First-principles data

GGA-PBEsol run on Hf8C3N3S2 [P-3m1], neutral N vacancy (site 2 of 2), 48-atom cell, from the pure elements finished: defect formation enthalpy ΔHf = 3.5 eV
r²SCAN run on Hf2Zr3MoN6 [No. 157], neutral Hf-site vacancy (V_Hf), 36-atom supercell finished: mean radial displacement of the defect's first coordination shell (positive outward) = 0.126 angstrom, largest host-atom relaxation distance = 0.145 angstrom
SevenNet-0 (machine-learned potential) run on Ca2Zn7Al [No. 115], neutral Ca-site vacancy (V_Ca), 30-atom supercell, referenced to the pure elements finished: defect formation enthalpy ΔHf = 2.6 eV
PET-OMAD-S+D3(BJ) (machine-learned potential) run on LiBaGaP2 [No. 12] finished: formation energy from the elements = -0.8 eV atom⁻¹
PET-OMAD-S (machine-learned potential) run on LaIrAuAl5 [No. 44] finished: Hill shear modulus = 44.38 GPa, polycrystalline Young's modulus (Hill) = 115.5 GPa, Poisson's ratio (Voigt–Reuss–Hill average) = 0.302, longitudinal wave velocity of the polycrystalline aggregate = 4.588 km/s, polycrystalline transverse sound velocity = 2.445 km/s, Debye temperature (elastic) = 307.3 K
DFT-LDA run on TiRhAl5 [No. 123], Ir at the Rh position (Ir_Rh), 1 out of 4 finished: density of electronic states g(E) within roughly 0.4 eV on either side of the Fermi level = 0.417 states/eV per atom
PBEsol+D3(BJ) run on Al8Ge [No. 139], Zn at the Al position (Zn_Al) (next to 11 Al and 1 Ge), 1 out of 24 (remark: doubtful: it includes the strain energy of another functional's geometry) finished: substitution energy E_sub = 0.1 eV
r2SCAN+SOC run on niobium disulfide, sheet finished: work function Φ = 5.5 eV
HSE run on CoNi2Zn (11-20) surface [No. 166], 3.8 Å thick film (remark: doubtful: the run may have ended in a false, metastable or unconverged electronic or spin state) finished: work function Φ = 3.8 eV
HISS run on lithium niobate-type zinc metagermanate finished: calculated width of the largest electronic gap close to EF = 5.116 eV, calculated energy separation between the highest filled and lowest empty states = 5.116 eV
HSE run on Sc6SiSe5 (010) surface [No. 12], 11.5 Å thick film (remark: doubtful: it includes the strain energy of another functional's geometry) finished: surface energy σ = 0.8 J/m^2
HSE run on ZrCoBi [F-43m] finished: cell volume per atom = 19 A^3/atom
HSE run on KRhSe2 [No. 160] finished: calculated width of the largest electronic gap close to EF = 1.801 eV, calculated energy separation between the highest filled and lowest empty states = 1.801 eV
HSE run on fluorite-type platinum dialuminide [No. 225], Fe at the Pt position (Fe_Pt), 1 out of 16 (remark: doubtful) finished: total spin moment ms of the cell = 2.631 μ_B
GGA-PBEsol run on Fe5Pt4Ni7 [Pmmm] finished: formation energy from the elements = -0.1 eV atom⁻¹
DFT-LDA run on Pd2Au3Sn2 [C2/m], (100) surface, 4.6 Å film (remark: doubtful: it includes the strain energy of another functional's geometry) finished: surface energy σ = 1.5 J/m^2
HSE run on FrLuSe2, (11-20) film, ~8 Å thick, indexed on the ordered crystal's axes, outermost Fr replaced by Rb finished: E_vac − E_CBM = 2.1 eV
GGA-PBEsol run on Ge8SiC [No. 44] finished: density of electronic states g(E) within roughly 0.4 eV on either side of the Fermi level = 0.112 states/eV per atom
r²SCAN run on Eu2BiSb2 [No. 71] finished: total magnetic moment per atom = 2.7 μB per atom
GGA-PBEsol run on V2WFe [Fm-3m], neutral Fe vacancy, 32-atom cell (remark: doubtful: the average over energy may be far from the value at the Fermi level itself, and can even change the other way) finished: density of electronic states g(E) within roughly 0.4 eV on either side of the Fermi level = 0.754 states/eV per atom
r²SCAN run on CaMgSc4O8 [No. 160], Zr at the Sc position (Zr_Sc) (4-fold site), 1 out of 16 finished: unit cell dimension a = 6.270 angstrom, lattice parameter c = 15.55 angstrom, average distance from the dopant site to its 4 nearest neighbors = 2.007 angstrom, volumetric strain based on volume per atom = 0.290 %
MACE-MPA-0 (machine-learned potential) run on Ag3Zn3Al2 [No. 12] finished: cell volume per atom = 17 A^3/atom
r²SCAN run on SrCaAg (100) surface [No. 107], 5.7 Å thick film finished: density of electronic states g(E) within roughly 0.2 eV on either side of the Fermi level = 0.789 states/eV per atom
PBEsol+DMFT run on alpha-Sr2CrO4 [I4/mmm] finished: largest persistent d-electron local moment in the paramagnet = 1.805 μ_B, max. d-shell μ_inst = 2.303 μ_B, quasiparticle mass enhancement factor m*/mb = 3.498